First-principles data

Task: estimate the HSE06 result for one H sitting in an O vacancy of amorphous Ga-Zn oxide having Ga:Zn = 1:2 (mean over 3 sites with 2 Ga + 1 Zn around the site) (remark: a learned potential made the glass; not checked against measurements; the RPA puts such levels lower in energy; some of its traps are shallow in r2SCAN, and may ionise in a larger cell).
Answer: energy of the conduction band minimum relative to the (+1/-1) transition level, after any downhill hop at each charge -0.52 eV

Q: What does transition-state theory on rev-vdW-DF2//r2SCAN+rVV10 give for the reaction Ru(cymene)(chd) → Ru(cymene)* + chd (Ru(cymene)(chd) = (1,3-cyclohexadiene)(p-cymene)ruthenium) on a-TiO₂ slab with 4.1 surface OH per nm² (1.46 nm² cell, gas at 10 Pa) (remark: this method missed its lab check on sticking probabilities; a higher saddle may lie on the way; a lower path may exist; a spin crossing wasn't calculated; one patch of a glass that a learned potential made; the saddle covers only part of the step; with estimated vibrations)?
A: The lg(r_net / s⁻¹) per site, competing pathways excluded, T = 150 °C is -12.7, the lg(r_net / s⁻¹) per site, competing pathways excluded, T = 250 °C is -10.7, the lg(r_net / s⁻¹) per site, competing pathways excluded, T = 350 °C is -9.4 and the lg(r_net / s⁻¹) per site, competing pathways excluded, T = 450 °C is -8.4.

Q: What does r2SCAN + Landauer transport give for the junction in which an hcp titanium (0001) film of 2 atomic planes joins two bcc tungsten (110) surfaces (listed from the bottom up, matched at 15:14:15 surface cells, strained by up to 1.3%, close-packed rows parallel) (remark: this method missed its lab check on sharp joins of pure metals; an idealized interface; a layer is distorted or partly rebuilt)?
A: The specific resistance is 2.19 fΩ m², the average reflection probability R is 63.9 % and the G/A (Landauer) is 0.2920 ×10¹⁵ S/m².

Task: estimate the optB88-vdW//rev-vdW-DF2 result for RuO(acac) adsorbed on Ru(10-15) (acac: acetylacetonate) (remark: the same calculation in rev-vdW-DF2 missed its lab check).
Answer: ΔE_f [Ru(s), CH₄(g), H₂O(g), H₂(g) reference] 2.72 eV

Task: estimate the r²SCAN result for H-doped Σ3 (112)[11̄0] symmetric tilt grain boundary in bcc Mo (most stable site, one solute atom per 0.73 nm²).
Answer: r_min(H–Mo) measured from the solute 1.96 Å, net atomic charge of the H solute (Bader) -0.49 e and atomic volume of the H solute (Voronoi) 8.9 Å³

Task: estimate the transition-state theory on rev-vdW-DF2//r2SCAN+rVV10 result for the reaction Hf(OtBu)4 → Hf(OtBu)3* + OtBu* (Hf(OtBu)4 = tetrakis(tert-butoxo)hafnium) at a full inhibitor layer of butanethiol (bound by BuSH → C4H9S* + ½ H2; 6.1 per nm²), less one molecule per cell, on bare Cu(111) (1.48 nm² cell, gas at 10 Pa) (remark: not checked against measurements; a surface atom is drawn up, over an unknown barrier; from a constrained structure, not a true saddle; the final products' energy is unknown; with estimated vibrations).
Answer: lg(r_net / s⁻¹) per site, competing pathways excluded, T = 150 °C -50.4, lg(r_net / s⁻¹) per site, competing pathways excluded, T = 250 °C -41.6 and lg(r_net / s⁻¹) per site, competing pathways excluded, T = 350 °C -35.6

Q: What does PBEsol at r2SCAN's lattice give for C on N's site next to Ge on Al's site in wurtzite AlN in P63mc (charge +1, Cs symmetry)?
A: The bond length r(C–Ge) in the defect centre is 1.881 Å.

Task: estimate the r2SCAN on r2SCAN+rVV10 geometries result for a surface Co atom (bonded to 7 Si, and to Si of the adsorbate; 0.4 Å below the adsorbate-free surface's top heavy atom) beside reacted SiMeCl3 (split into CH3Cl2Si (on Co and Si) and Cl (on Co and Si)) on adsorbate-free CoSi₂(111) cut to expose an intact Si-Co-Si sandwich layer (coverage 0.91 per nm²) (remark: other products may be lower).
Answer: atoms-in-molecules (AIM) charge on Co in the ground state -1.11 e and Bader charge of Co with the core hole (hole charge included) -0.81 e

Task: estimate the HSE06 on r2SCAN+rVV10 geometries result for a 5-layer stack of WSe2 in AbA BcB AbA CaC AbA stacking (sites lettered from the bottom, anions in capitals) (remark: not checked against measurements).
Answer: conduction band edge at a fraction 0.56 of the path from Γ to K with respect to the vacuum level above the slab -3.598 eV, CBM weight on layer 1 from the bottom 5 %, CBM weight on layer 2 from the bottom 14 %, CBM weight on layer 3 from the bottom 31 %, CBM weight on layer 4 from the bottom 37 % and CBM weight on layer 5 from the bottom 13 %

Task: estimate the r²SCAN result for interstitial As in zinc-blende BP in F-43m.
Answer: minimum As–B interatomic distance in charge state +1 1.91 Å, minimum As–B interatomic distance in charge state 0 1.91 Å and minimum As–B interatomic distance in charge state -1 1.92 Å

Q: What does r2SCAN+rVV10 give for a Si atom (in SiH3; bonded to 3 H, and to 2 Ni and Si of the surface) of reacted SiH4 (split into SiH3 (on Ni and Si) and H (on Si)) on NiSi(010) (clean surface, Pnma indexing, b = shortest axis) (coverage 0.89 per nm²) (remark: the thin slab distorts; the surface is metastable, as it has a lower form; other products may be lower)?
A: The shortest Si–H bond length is 1.49 Å, the largest bonded Si–H distance is 1.65 Å, the distance from Si to the nearest surface Ni atom is 2.31 Å, the longest Si–Ni(surf) bond length is 2.50 Å, the bond length from adsorbate Si to surface Si is 2.33 Å and the perpendicular height above the outermost heavy atom of the adsorbate-free substrate is 1.7 Å.

Task: estimate the r²SCAN result for a Ga atom (neighbours O at 1.84, 1.86, 1.91 and 1.94 Å; nearest metal Ga at 2.81 Å; 3.99 Å from the defect) at an O vacancy (charge +1; the missing O was bonded to 1 Ga and 2 Zn; nearest metals Ga at 1.8 Å, Zn at 2.6 Å, Zn at 2.8 Å, In at 3.0 Å and Ga at 3.7 Å) in a-InGaZnO₄ at a low density of 4.75 g/cm³ (remark: a learned potential made the glass; this form is never the stable one in HSE06).
Answer: s-like net spin within the atom's PAW radius 0.002 electrons, α minus β p-electron population in the atom's PAW sphere -0.001 electrons and on-site d spin population (PAW sphere) 0.002 electrons

Q: What does r2SCAN on r2SCAN+rVV10 geometries give for intact adsorbed GaMe3 on bare monoclinic HfO2(-111) (coverage 0.76 per nm²)?
A: The adsorbate-induced vacuum level shift relative to the adsorbate-free surface is 0.09 eV.

Q: What does PBEsol give for Mo substitution for Si at the (103)[010] symmetric tilt GB in C11b-type MoSi₂ (one antisite atom per 0.99 nm²) (remark: not checked against measurements)?
A: The embrittling potency per antisite atom in the Rice-Wang model, in the sign convention negative = embrittler and positive = cohesion enhancer, for the most stable site on either fracture surface is -0.72 eV.

Q: What does ωB97M-V//ωB97X-D3(BJ) give for the electron-induced dipolar dissociation of gaseous BH₂Br into Br⁻ and BH₂⁺ (remark: not checked against measurements)?
A: The thermochemical reaction threshold ΔE(0 K) is 9.47 eV.

Q: What does r²SCAN give for the Σ21 (4-21)[11-2] symmetric tilt grain boundary in rock-salt MgO?
A: The largest interstitial site radius, taken to the nearest atomic centre rather than the atom's surface is 2.45 Å.

Task: estimate the r²SCAN result for the O-site N dopant in amorphous InGaZnO (In/Ga/Zn = 1/2/1) (mean over sites) (remark: a learned potential made the glass; not checked against measurements, and a related check on crystals missed; a single hole may be bound too weakly).
Answer: (+1/0) thermodynamic transition level below the conduction band edge 0.93 eV, (0/-1) thermodynamic transition level below the conduction band edge 0.61 eV, (+1/0) thermodynamic transition level above the valence band edge 0.65 eV and (0/-1) thermodynamic transition level above the valence band edge 0.97 eV

Q: What does ωB97M-V//ωB97X-D3(BJ) give for the gas-phase dissociation C6F12O⁻ → (CF3)2CFCO⁻ (as loosely held pieces) + C2F5 (parent molecule: perfluoro(2-methyl-3-pentanone)) (remark: not checked against measurements)?
A: The dissociation energy at 0 K is 2.38 eV.

Q: What does scalar-relativistic ωB97M-V give for an isolated pair of neutral B and Ne atoms (lowest electronic state found, classical scattering by the repulsive part of the potential, by centre-of-mass energy) (remark: not checked against measurements)?
A: The momentum-transfer cross section at 100 eV is 1.28 Å², the momentum-transfer cross section at 300 eV is 0.671 Å², the momentum-transfer cross section at 1000 eV is 0.246 Å² and the momentum-transfer cross section at 3000 eV is 0.0793 Å².

Task: estimate the ωB97M-V//ωB97X-D3(BJ) result for the gas-phase dissociation SiF3⁺ → SiF2⁺ + F (remark: not checked against measurements).
Answer: dissociation energy at 0 K 6.06 eV

Q: What does TASK on r2SCAN geometries give for InGaZnO₄:Nb (R3m, 25% substitution on the Ga site, [Nb] = 3.1×10²¹ cm⁻³) (crystal with Ga and Zn in separate layers, periodic array of neutral dopants, at the undoped r2SCAN lattice, site symmetry m, no spin-orbit coupling) (remark: not checked against measurements; another form is close in energy, and other methods may prefer it; its carriers are neither clearly free nor bound)?
A: The mean energy of the minority-spin Nb d level in the conduction band (above the valence band edge) is 5.83 eV, the bottom of the minority-spin Nb d level in the conduction band (above the valence band edge) is 5.26 eV, the top of the minority-spin Nb d level in the conduction band (above the valence band edge) is 6.78 eV, the minority-spin Nb d-level occupancy in the CB is 0.0 % and the share on Nb of the minority-spin Nb d level in the conduction band is 63 %.

Task: estimate the B3LYP-D4/C-PCM result for the second intermediate in the aqueous cleavage of the W-O bond of WO2(OH)-OWO2OH (a cluster model of WO3) by Cl⁻ (3 further explicit waters, etchant at 1 mol/L, a path on which the metal first binds the new group; at this point: with the bond whole and a new group other than water on the metal).
Answer: W–O distance to the leaving group 2.356 Å, new W–Cl bond length 2.441 Å and angle between the newly formed bond and the leaving-group bond 79 deg

Task: estimate the B3LYP-D4/C-PCM result for the first transition state in the aqueous oxidation of the Si-P bond of SiH2(OH)-PH2 (a cluster model of phosphorus-doped silicon) by H2O2 (3 further explicit waters, etchant at 1 mol/L, multistep oxidation; at this point: Si-O forms and H transfer).
Answer: Si–P distance to the leaving group 2.301 Å, magnitude of the imaginary vibrational frequency 446 cm-1, Si···O distance for the bond being formed 1.987 Å and angle θ between the incipient bond and the bond to the leaving group (LG) 83 deg

Task: estimate the HSE06 (relaxed in HSE06) result for the Cl dopant at the O site of amorphous In-Zn-O with cation ratio In:Zn = 1:3 (mean over sites) (remark: a learned potential made the glass; not checked against measurements; some sites trap no further electrons; some of its traps are shallow in r2SCAN, and may ionise in a larger cell).
Answer: (+1/-1) thermodynamic transition level below the conduction band edge -1.27 eV